Simulation summary

adsorbate-free Co(0001), surface Co atom (bonded to 9 Co, and to F of the adsorbate; level with the adsorbate-free surface's top heavy atom; one of 6 alike) beside the adsorbed product of the step WF5* → WF4* + F* (earlier: WF6 dissociates at its bond to F), coverage 1.19 per nm² by PBEsol ΔSCF on r²SCAN+rVV10 geometries (remark: its lab check passed, but had no case like this; the product may have lower forms; about the mean of a spin-split line) → core-level Co 2p3/2 binding-energy shift (relative to the substrate's own line) -0.21 eV